Computed values

## Ge2SiN4 in I-42d, #122
optB86b-vdW results
CBM effective mass: 0.29 m_0